Computed values

r²SCAN ΔSCF on r²SCAN+rVV10 geometries predicts that a C atom (bonded to 3 H and N; 5.1 Å above the adsorbate-free surface's top heavy atom; one of 4 alike) of intact adsorbed Sn(NMe2)4 on clean (110) surface of molybdenum (surface coverage 0.89 nm⁻²) (remark: not checked against measurements; at best metastable, as a reacted form is lower) has an initial-state part of the C 1s shift (relative to C bonded to 3 H and N in gaseous Sn(NMe2)4, after adding the adsorbate-free surface's work function) of 0.81 eV.

r²SCAN+rVV10 predicts that rock salt ZnO with Cd on 50% of the cation sites (stress-free, one quasi-random Zn24Cd24O48 cell) (remark: not checked against measurements; an electronic state is unsure) has a lattice constant a of 4.498 Å.

ωB97M-V//ωB97X-D3(BJ) gives the gas-phase dissociation Ta(OMe)⁻ → Ta + OCH3⁻ (remark: not checked against measurements; includes a large, rough spin-orbit shift; an atom's spin-orbit lowering may be too small) a dissociation energy at 0 K of 3.04 eV.

r²SCAN+rVV10 predicts that the reaction Si-N + HF → Si-F + H-N of one molecule with one Si-N bond in Hf2Si2O5N2 with an amorphous structure (at one 1.71 Å bond picked for a low transition state, with the attacked Si bonded to 1 O and 3 N, and the leaving N to 1 Si and 2 Hf at angles of 122° and 130° to the bond) (remark: a learned potential made the glass; the molecule splits at another bond first; the attacked bond doesn't fully break) has a calculated gap of the cell at Γ (in the product) of 3.00 eV.

rev-vdW-DF2 gives the band of the O-H stretch of OH bonded to Si (2 modes per cell) at the reacting site before the step O-H* + SiMe3(NMe2) → O-SiMe2(NMe2)* + CH4 on a-SiO2 with 4.1 surface OH sites per nm² (slab model with a cell area of 1.5 nm²) (remark: one small patch, and a learned potential made the glass) a mean length of the stretching bonds of 0.970 Å.

harmonic transition-state theory on rev-vdW-DF2 gives the reaction SiHN(C(CH3)(NCH(CH3)2))(CH(CH3)2)* → SiN(C(CH3)(NCH(CH3)2))(CH(CH3)2)* + H* on Co/Si-terminated CoSi(100) (remark: this method missed its lab check on barriers) a log10 of the forward rate constant in s⁻¹ (200 °C) of 8.9, a log10 of the forward rate constant in s⁻¹ (300 °C) of 9.7, a log10 of the forward rate constant in s⁻¹ (400 °C) of 10.2 and a log10 of the backward rate constant in s⁻¹ (300 °C, per site at unit coverages) of 11.0.

GGA-PBEsol gives wurtzite-structure AlN with 4.17% of its cation sites occupied by Y (zero pressure, one Al46Y2N48 SQS) a static permittivity perpendicular to c (at fixed strain) of 8.63 and a static permittivity along c (at fixed strain) of 10.31.

rev-vdW-DF2 predicts that the H-transfer step from adsorbed CCHO to the Ru(10-15) surface, CCHO* → CCO* + H* (remark: not checked against measurements) has a reaction energy (each species adsorbed separately) of 0.09 eV.

PBEsol ΔSCF on r²SCAN geometries gives Zn on Ga's site next to interstitial H in InGaZnO4 [P2/m] (Ga and Zn ordered in rows, charge 0, atom: O with 1 Ga at 1.86 Å and 3 Zn at 1.94 to 2.23 Å, 1.9 Å from the defect) (remark: such values missed their lab check) a core-level O 1s binding-energy shift (relative to the same site in the perfect crystal) of -0.32 eV and a core-level O 1s binding-energy shift (relative to the mean over O's sites in the perfect crystal) of -0.06 eV.

ωB97M-V//r²SCAN+rVV10 predicts that the reaction N-H* + HfCp2Me2 → N-Hf(C5H5)2Me* + CH4 (HfCp2Me2 = bis(cyclopentadienyl)dimethylhafnium) at a full inhibitor layer of acetic acid (bound by AcOH + NH2* → C2H3O2* + NH3; 4.3 per nm²) on amorphous Si3N4 with 4.3 NH2 and 4.3 NH per nm² (1.16 nm² cell) (remark: not checked against measurements; its edge-sharing tetrahedra may be unusually reactive; one patch of a glass that a learned potential made; the slab has a lower form) has a reaction energy (from the separated reactants to the adsorbed products) of 0.45 eV and a reaction energy (from the separated reactants to the separated products) of -0.73 eV.

transition-state theory on rev-vdW-DF2//r²SCAN+rVV10 predicts that the reaction [C6H6N]* + MoO2Cl2 → Cl* + [C6H6N]MoO2Cl at a full inhibitor layer of aniline (bound by aniline + OH* → C6H6N* + H2O; 3.9 per nm²), less one molecule per cell, on a-Ta2O5 slab with 4.7 surface OH per nm² (surface cell area 1.27 nm², p = 10 Pa) (remark: not checked against measurements; in the adsorbed product the ligand only bridges to the surface; one patch of a glass that a learned potential made; the slab has a lower form; with estimated vibrations) has a log10 of the net rate per site in s⁻¹, ignoring competing reactions (250 °C) of -3.1, a log10 of the net rate per site in s⁻¹, ignoring competing reactions (400 °C) of -2.6 and a log10 of the net rate per site in s⁻¹, ignoring competing reactions (550 °C) of -2.3.

HSE06 + Boltzmann transport with a constant mean free path gives LaPdIn2 [Cmcm, #63] (structure optimized with r2SCAN, axes chosen so that b > c > a) (remark: not checked against measurements) a transverse orbital magnetoresistance Δρ/ρ (averaged over three axes, with field times mean free path at 100 T nm) of 1.7 %, a transverse orbital magnetoresistance Δρ/ρ (averaged over three axes, with field times mean free path at 1000 T nm) of 39 %, a longitudinal orbital magnetoresistance Δρ/ρ (averaged over three axes, with field times mean free path at 100 T nm) of 0.81 % and a longitudinal orbital magnetoresistance Δρ/ρ (averaged over three axes, with field times mean free path at 1000 T nm) of 18 %.

RPBE//rev-vdW-DF2 predicts that the CH2CCCHCHCHCC adsorbate on the Al/Ir-terminated IrAl(110) facet (remark: the same calculation in rev-vdW-DF2 missed its lab check) has a formation energy (against CH4(g) and H2(g)) of 12.38 eV.

ωB97X-D3(BJ) predicts that gaseous WF5(SH)⁻ (doublet, anion of: pentafluoro(sulfanyl)tungsten) has a largest F-W-S angle of 180 degrees.

optB88-vdW//rev-vdW-DF2 gives the elementary step N(CH3)2* + * → CH3NCH2* + H* on tetragonal MoSi2(112) with Si termination (remark: not checked against measurements) a reaction energy (each species adsorbed separately) of 0.31 eV.

r²SCAN predicts that chlorine at the coincidence-lattice interface between Rh(111) and the N-terminated (000-1) face of wurtzite-structure AlN (solute coverage 1 atom per 0.75 nm², 4:3 coincidence cell, 30° rotation, AlN strained -0.1% and -0.1%) (remark: not checked against measurements; an idealized interface, with no sites tried inside the AlN) has a free-surface segregation energy from a substitutional site in bulk Rh (negative if bound) (solute on the Rh fracture surface) of -4.99 eV.

r²SCAN+rVV10 gives polar orthorhombic (space group No. 29) ZrO2 with Ge on 3.12% of cation sites and uncompensated V_O on 3.12% of the O sublattice (zero pressure, one Zr31GeO62 SQS) an effective coordination number of Ge of 1.8, a mean bond length of Ge of 2.017 Å, an effective coordination number of Zr of 6.5, a mean bond length of Zr of 2.139 Å, an effective coordination number of O of 3.3 and a mean bond length of O of 2.137 Å.

r²SCAN molecular dynamics predicts that the recoil ejection of SiHCl2 from the surface of (2×1)-reconstructed Si(100) surface with one H per dimer atom, to which 2.5 HCl per nm² are then added (recoil group: whole SiHCl2, direction: outward normal, surface attachment: 1 Si-Si bond, depth of group's Si below highest atom: 1.08 Å, cell: 1.18 nm², temperature: 0 K) (remark: this method missed its lab check on differences between elements' cohesive energies; the threshold for a recoil of one of its atoms alone could be quite different) has a threshold recoil energy of 4.20 eV and a ratio of the threshold recoil energy to the frozen-atom removal energy of 1.45.

HISS gives V_O with added F near the a-HfO2/a-SiO2 interface (1.2 Å into the a-HfO2 from interface 1) (remark: one site in one model; a nearby site is lower; a lower state of another sort isn't counted; a lower structure may be missing; includes a wider rearrangement of the stack; not checked against measurements) a binding energy (positive if bound) relative to a free F atom (Fermi level at the VBM of amorphous HfO2) of 2.56 eV and a binding energy (positive if bound) relative to a free F atom (Fermi level at mid-gap of amorphous HfO2) of 5.74 eV.

optB88-vdW//r²SCAN+rVV10 gives the reaction [C2H3O2]* + Ru(dmbd)(CO)3 → [C2H3O2]Ru(dmbd)(CO)2* + CO (Ru(dmbd)(CO)3 = tricarbonyl(2,3-dimethylbutadiene)ruthenium) at a full inhibitor layer of acetic acid (bound by AcOH → C2H3O2* + ½ H2; 6.7 per nm²), less one molecule per cell, on bare copper(111) (1.48 nm² periodic slab model) (remark: not checked against measurements) a reaction energy (from the separated reactants to the adsorbed products) of 0.63 eV and a reaction energy (from the separated reactants to the separated products) of 0.80 eV.

LDA predicts that Zn-doped anatase TiO2 (1 Zn substituting for Ti and 1 interstitial Zn per 8 formula units) (lowest-energy configuration found, relaxed to zero stress, space group P1, parent anatase axes with a ≤ b, single domain at 0 K and constant strain) (remark: the same calculation in r2SCAN+rVV10 missed its lab check; the cell is polar, so this may be a frozen ferroelectric's response) has a permittivity between fields of ±1 MV/cm (along b) of 50.3, a polarization induced by 1 MV/cm (along b, in the stiffer sense) of 4.24 μC/cm², an energy density stored at 1 MV/cm (along b, in the stiffer sense) of 2.11 J/cm³, a polarization induced by 1 MV/cm (along b, in the softer sense) of 4.49 μC/cm² and an energy density stored at 1 MV/cm (along b, in the softer sense) of 2.28 J/cm³.

rev-vdW-DF2//r²SCAN+rVV10 gives the reaction O-H* + MoO2Cl2 → O-MoO2Cl* + HCl at a full inhibitor layer of butanethiol (bound by BuSH + OH* → C4H9S* + H2O; 2.7 per nm²) on a-TiO2 slab with 4.1 surface OH per nm² (1.46 nm² periodic slab model) (remark: not checked against measurements; one patch of a glass that a learned potential made; other bonds change too; the separated products may be too high) a reaction energy (from the separated reactants to the separated products) of -0.33 eV.

r²SCAN on r²SCAN+rVV10 geometries gives a surface W atom (bonded to 10 W, and to N of the adsorbate; 0.1 Å above the adsorbate-free surface's top heavy atom) beside intact adsorbed SiMe3(NHSiMe3) on clean (110) surface of tungsten (surface coverage 0.88 nm⁻²) (remark: at best metastable, as a reacted form is lower) a Bader charge of W (ground state) of 0.14 e and a Bader charge of W (with the core hole, counting its charge) of -0.44 e.

HSE predicts that a K atom occupying a Ga lattice site (K_{Ga}) in wurtzite gallium mononitride [P6_3mc, #186] (lowest formation energy configuration for each q) (remark: not checked against measurements) has a change in formation energy at a hydrostatic volume change of -1.5% (charge -2, Fermi level at the valence band top) of 298 meV, a change in formation energy at a hydrostatic volume change of +1.5% (charge -2, Fermi level at the valence band top) of -295 meV, a change in formation energy at -2% biaxial strain in the (001) plane (charge -2, Fermi level at the valence band top) of 505 meV, a change in formation energy at +2% biaxial strain in the (001) plane (charge -2, Fermi level at the valence band top) of -867 meV, a change in formation energy at -1% strain under uniaxial stress along [100] in the most favourable orientation (charge -2, Fermi level at the valence band top) of 15 meV and a change in formation energy at +1% strain under uniaxial stress along [100] in the most favourable orientation (charge -2, Fermi level at the valence band top) of -172 meV.

HSE06 (relaxed in HSE06) predicts that interstitial H in amorphous Ga-Zn oxide (Ga:Zn = 1:2) (156-atom sample no. 2, Fermi level at the conduction band minimum, against ½H2) (remark: a learned potential made the glass; not checked against measurements) has a formation energy at the most stable site (charge +1) of -1.04 eV and a formation energy at the most stable site (charge -1, counting only the hydride at -1) of 0.50 eV.

transition-state theory on r²SCAN+rVV10 (no better than guessing on published processes) gives the initial uptake of tricarbonyl(trimethylenemethane)ruthenium after the inhibitor trimethoxy(propyl)silane (100 Pa; a full layer wherever it stays) on bare Ru(0001) versus hydroxylated monoclinic ZrO2(-111), with 4.5 bridging OH per nm² (gas-phase precursor at a pressure of 10 Pa) (remark: this method missed its lab check on sticking probabilities; first steps on ideal surfaces, not a film's selectivity; this approach missed its lab check on selectivity; uptake on Ru(0001) may be too high; uptake on ZrO2 may be too low) a log10 of the uptake rate on Ru(0001) over that on ZrO2 (150 °C) of 35.9, a log10 of the uptake rate on Ru(0001) over that on ZrO2 (250 °C) of 28.9 and a log10 of the uptake rate on Ru(0001) over that on ZrO2 (350 °C) of 24.1.

transition-state theory on optB88-vdW//r²SCAN+rVV10 (no better than guessing on published processes) predicts that the initial uptake of tetrakis(dimethylamido)molybdenum with no inhibitor on uncovered Mo(110) compared with a NH2/NH3 (3:1)-terminated AlN(0001) surface, one group per top Al atom (gas-phase precursor at a pressure of 10 Pa) (remark: r2SCAN+rVV10 missed its lab check on sticking probabilities; first steps on ideal surfaces, not a film's selectivity; this approach missed its lab check on selectivity; uptake on AlN may be too low; uptake on Mo(110) may be too high) has a log10 of the uptake rate on Mo(110) over that on AlN (150 °C) of 18.6, a log10 of the uptake rate on Mo(110) over that on AlN (250 °C) of 16.7 and a log10 of the uptake rate on Mo(110) over that on AlN (350 °C) of 15.3.

rev-vdW-DF2 on r²SCAN+rVV10 geometries predicts that the reaction Al-O + HF → Al-F + H-O of one molecule with one Al-O bond in Zr2Al2O7 with an amorphous structure (lowest identified by screening such bonds) (remark: the same calculation in r2SCAN+rVV10 missed its lab check on reaction energies; a learned potential made the glass; the search is unsure in glasses with a metal; the attacked bond doesn't fully break) has a reaction energy (from the free gas and the empty glass, negative if favourable) of -1.05 eV.

PBEsol on rescaled r²SCAN geometries gives a free-standing (100) slab, 0.45 nm thick, of nickel disilicide (NiSi2) [Fm-3m, #225] (atomic layers: 3, termination: Si on both faces) a density of states at the Fermi level of 0.461 states/(eV atom).

a collision-limit estimate on r²SCAN-D4//PBE0-D3(BJ) gives the gas-phase reaction NiMe2(cod) → NiMe(cod) + Me (cod: 1,5-cyclooctadiene) (remark: not checked against measurements) a log10 of an upper bound on the high-pressure rate constant in s⁻¹ (200 °C) of -2.3, a log10 of an upper bound on the high-pressure rate constant in s⁻¹ (300 °C) of 1.4 and a log10 of an upper bound on the high-pressure rate constant in s⁻¹ (400 °C) of 4.1.

HSE06 on r²SCAN+rVV10 geometries predicts that a T-phase (P42/nmc) ZrO2 (100) film with 8 layers of metal ions and vacuum on both sides (hkl in the 3.6 × 3.6 × 5.2 Å cell setting, NH-for-O substitution at 1 per 37 Å² on each face) (remark: not checked against measurements; it may have no barrier to the lower form; rough, as the bare film leaves this phase; only metastable) has an energy change from the bare film (per O replaced by NH, taking up NH3 and giving off H2O, negative if favorable) of 1.648 eV.

ωB97M-V//ωB97X-D3(BJ) gives the gas-phase dissociation Sn(acac)2⁻ → Sn(acac) + acac⁻ (acac: acetylacetonato) (remark: not checked against measurements) a dissociation energy at 0 K of 1.25 eV.